Task: estimate the HSE06 hybrid DFT result for a H_{i}-C_{O} pair in beta-Ga2O3 (on the O site with 3 Ga neighbours at a mean 1.91 Å, net spin 1 μB at charge 0 and 0 μB at charge -1) (remark: one charge is never the lowest (negative U); the host also self-traps holes; such values missed their lab check).
Answer: emission width at 0 K (hole capture at charge -1) 0.53 eV

Task: estimate the RPBE on r2SCAN geometries result for substitutional rhenium on an ruthenium site in a-Ru50Ti50 (mean over sites) (remark: not checked against measurements; a learned potential made the glass).
Answer: substitution energy (against bulk Re and bulk Ru) 0.58 eV